crystal  symmetry  case  theory  remark  result  measured
CaH2F4  Fddd  (010) surface, 10.1 Å film  hybrid DFT (HSE06)  -  surface energy 0.37 J/m²  -
MnPt2Zn8  Immm  -  DFT (PBEsol)  not the ground state  lowest optical phonon at the zone centre (negative if imaginary) 29.02 cm⁻¹  -
Sc2AgGa  Fm-3m  neutral gallium-on-silver antisite, 32 atoms per supercell, pure elements as reference  r2SCAN+rVV10  -  formation energy -0.58 eV  -
Ir2ZnGa  P4/mmm  neutral gallium-on-zinc antisite, 32 atoms per supercell, pure elements as reference  DFT (PBEsol)  -  formation energy -0.75 eV  -
Hf2AlN  R-3m  neutral Al interstitial, 28-atom cell, from the pure elements  r2SCAN+SOC  doubtful: it includes the strain energy of another functional's geometry  formation energy 2.33 eV  -
ZrSHCl  R3m  neutral chlorine self-interstitial, 28-atom host supercell  r2SCAN+rVV10  doubtful: the moment doesn't fit the electron count, so bands are partly filled on this k-mesh  net spin moment of the cell 0.509 μB; largest spin moment on one atom 0.101 μB  -
MgSO4  F-43m  -  HSE06+BSE  -  binding energy of the lowest direct exciton 1.978 eV; reflectance at 589 nm 3.199 %; refractive index at 589 nm 1.436  MgSO4 (orthorhombic): refractive index = 1.56 (at 589 nm, 298 K)
Sn4GeS4Se6  Cm  two-dimensional structure, 2-layer  r2SCAN+D3(BJ)-ATM  -  electron affinity 5.48 eV  -
(010)-oriented BaSbAs surface  P21/m  8.5 Å thick  hybrid DFT (HSE06)  doubtful  density of states within about 0.2 eV of the Fermi level 0.313 states/eV per atom  -
HfFe2Ge  Fm-3m  -  MACE-MPA-0 (machine-learned potential)  -  longitudinal speed of sound in a polycrystal 5.390 km/s; transverse speed of sound in a polycrystal 2.883 km/s; elastic Debye temperature 404.4 K  -
rhombohedral In2O3  -  substitutional gold impurity at the indium site, 1/12 substitution  AM05  doubtful: it includes the strain energy of another functional's geometry  substitution energy 5.40 eV  -
Sc6Si2Te3Se  P-1  -  WC  -  density of states within about 0.4 eV of the Fermi level 0.385 states/eV per atom  -
SrTa2V2O11  Cm  substitutional zirconium impurity at the vanadium site (site 2 of 2), 1/4 substitution  hybrid DFT (HSE06)  -  theoretical widest gap near the Fermi level 2.684 eV; theoretical gap between filled and empty levels 2.684 eV; net spin moment of the cell 1 μB; largest spin moment on one atom 0.815 μB  -
Ti4Nb3Pt2  P-3m1  -  DFT (PBEsol)  -  bulk modulus 187 GPa  -
Zr4NiGa  P4/mcc  -  DFT (PBEsol)  -  formation energy -0.40 eV per atom  -
(010)-oriented IrNi5Zn6 surface  Cmmm  18.3 Å thick  HSE12s  -  work function 4.51 eV  -
TlCdCl3  Imma  Br substituting for Cl (site 2 of 2), 1 in 18  DFT (PBEsol)  -  theoretical widest gap near the Fermi level 2.139 eV; theoretical gap between filled and empty levels 2.139 eV  -
Li4Al2GaBSe8  C2  -  DFT (r2SCAN)  -  formation energy -1.05 eV per atom  -
Pt4Pd3Al  I4/mmm  neutral palladium vacancy (next to 4 Al and 8 Pt), 32-atom host supercell  hybrid DFT (HSE06)  -  density of states within about 0.4 eV of the Fermi level 0.696 states/eV per atom  -
ScCu4P2  R-3m  (11-20) surface, 5.9 Å film  hybrid DFT (HSE06)  -  work function 4.49 eV  -
(010)-oriented Cd3Zn2SeTe4 surface  Imm2  8.8 Å thick  hybrid DFT (HSE06)  -  ionization potential 5.73 eV  -
(110)-oriented Mg5Cu4Zn surface  P4/mmm  8.8 Å thick  DFT (PBEsol)  -  surface energy 1.00 J/m²  -
(100)-oriented UCuPO surface  P4/nmm  5.6 Å thick  hybrid DFT (HSE06)  doubtful: it includes the strain energy of another functional's geometry  surface energy 1.48 J/m²  -
MoCr  Cmmm  -  DFT (LDA)  -  density of states within about 0.2 eV of the Fermi level 0.778 states/eV per atom; mean Fermi velocity 5.551 10⁵ m/s  -
LaNi4Si  Cmmm  substitutional hafnium impurity at the lanthanum site, 1/6 substitution  DFT (r2SCAN)  -  lattice constant a 5.139 Å; lattice constant b 8.154 Å; lattice constant c 3.957 Å; mean distance from the doped site to its 18 nearest neighbours 2.984 Å; change in volume per atom -2.218 %  -
Fe8NiGa3  P1  close pair  optB88-vdW  -  density of states within about 0.4 eV of the Fermi level 0.786 states/eV per atom; spin polarisation near the Fermi level -36.70 %; net spin moment of the cell 36.73 μB; largest spin moment on one atom 2.479 μB  -
Zr3Cr2N5  C2/m  neutral chromium vacancy, 30-atom host supercell  DFT (r2SCAN)  -  density of states within about 0.4 eV of the Fermi level 0.255 states/eV per atom; spin polarisation near the Fermi level -1.82 %; net spin moment of the cell 11.66 μB; largest spin moment on one atom 2.450 μB  -
U3H2O10  P-1  P substituting for O (site 5 of 5), 1 in 20  TASK  -  theoretical widest gap near the Fermi level 0.667 eV; theoretical gap between filled and empty levels 0.616 eV  -
AgCu2AuSn2  Cmcm  (010) surface, 6.3 Å film  HISS  -  work function 4.23 eV  -
CdZn4Se4Te  Imm2  (010) surface, 4.1 Å film  EV93  -  theoretical band gap 1.74 eV  -
Sc3Rh2In3  P-62m  substitutional ruthenium impurity at the rhodium site, 1/6 substitution  MS-PBEl  doubtful: it includes the strain energy of another functional's geometry  substitution energy 1.15 eV  -
IrSn2  Fm-3m  substitutional beryllium impurity at the tin site, 6.25% Be doping  MS-B86bl  -  density of states within about 0.4 eV of the Fermi level 0.466 states/eV per atom  -